Simulation summary

* clean NiAl(110) surface after uptake of 1.1 N atoms/nm², removal of one surface atom as Ni(g), 0.92 nm² surface cell: rev-vdW-DF2//r2SCAN+rVV10 (remark: not checked against measurements; an upper bound) E<sub>removal</sub> (easiest site found, any ligands from the surface) 5.54 eV
* Cl-adsorbed Mo(110) (θ = 10.7 Cl/nm², initially adsorbate-free surface), removal of one surface atom as MoCl4(g), 0.84 nm² surface cell: r2SCAN+rVV10 (remark: not checked against measurements; an upper bound) E<sub>removal</sub> (easiest site found, any ligands from the surface) 4.86 eV
* initially bare amorphous InGaZnO4, after adsorbing 1.7 HF per nm², removal of one surface atom as ZnF2(g), 1.16 nm² cell: rev-vdW-DF2//r2SCAN+rVV10 (remark: not checked against measurements; a rebuilt layer, which a real surface needn't reach; an upper bound; one patch of a glass that a learned potential made) E<sub>removal</sub> (easiest site found, any ligands from the surface) 4.30 eV
* hydroxylated β-Ga2O3(010), with 5.8 terminal OH and 5.8 bridging OH per nm², after adsorbing 4.4 HF per nm², removal of one surface atom as H2O(g), 1.37 nm² cell: RPBE//r2SCAN+rVV10 (remark: not checked against measurements; an upper bound) E<sub>removal</sub> (easiest site found, any ligands from the surface) 0.57 eV
* surface formed by adsorbing HCl on bare rutile TiO<sub>2</sub>(110) at an areal density of 5.2 nm⁻², removal of one surface atom as H2O(g), 1.15 nm² surface cell: rev-vdW-DF2//r2SCAN+rVV10 (remark: not checked against measurements; a rebuilt layer, which a real surface needn't reach; an upper bound; sensitive to the slab's thickness) E<sub>removal</sub> (easiest site found, any ligands from the surface) 1.10 eV
* clean p(2×2)-reconstructed Ge(100) surface with asymmetric (buckled) dimers after uptake of 1.6 HCl/nm², removal of one surface atom as GeCl(g), 1.28 nm² surface cell: r2SCAN+rVV10 (remark: not checked against measurements; an upper bound) E<sub>removal</sub> (easiest site found, any ligands from the surface) 4.90 eV
* Si(110):H with one H on every top-layer Si atom, plus 9.6 adsorbed H per nm², removal of one surface atom as SiH2(g), 1.25 nm² surface cell: rev-vdW-DF2//r2SCAN+rVV10 (remark: not checked against measurements; a rebuilt layer, which a real surface needn't reach; an upper bound) E<sub>removal</sub> (easiest site found, any ligands from the surface) 2.65 eV
* Br-adsorbed Ag(100) (θ = 3.0 Br/nm², initially adsorbate-free surface), removal of one surface atom as Ag(g), 1.33 nm² surface cell: RPBE//r2SCAN+rVV10 (remark: not checked against measurements; an upper bound) E<sub>removal</sub> (easiest site found, any ligands from the surface) 2.14 eV
* Ru(0001), with a quarter layer of O in hcp hollows (2×2), after adsorbing 4.0 F per nm², removal of one surface atom as RuO2F2(g), 1.01 nm² cell: rev-vdW-DF2//r2SCAN+rVV10 (remark: not checked against measurements; an upper bound) E<sub>removal</sub> (easiest site found, any ligands from the surface) 8.04 eV
* initially bare Al(100), after adsorbing 25.1 O per nm², removal of one surface atom as Al(g), 1.27 nm² cell: rev-vdW-DF2//r2SCAN+rVV10 (remark: not checked against measurements; a rebuilt layer, which a real surface needn't reach; an upper bound) E<sub>removal</sub> (easiest site found, any ligands from the surface) 4.31 eV
* initially bare MgO(100), after adsorbing 11.4 HCl per nm², removal of one surface atom as MgCl2(g), 1.41 nm² cell: rev-vdW-DF2//r2SCAN+rVV10 (remark: not checked against measurements; a rebuilt layer, which a real surface needn't reach; an upper bound) E<sub>removal</sub> (easiest site found, any ligands from the surface) 2.60 eV
* α-Al<sub>2</sub>O<sub>3</sub> (0001), hydroxylated to 15.3 bridging OH per nm², with 5.8 HF adsorbed per nm², removal of one surface atom as H2O(g), 1.37 nm² surface cell: r2SCAN+rVV10 (remark: not checked against measurements; a rebuilt layer, which a real surface needn't reach; an upper bound) E<sub>removal</sub> (easiest site found, any ligands from the surface) 0.85 eV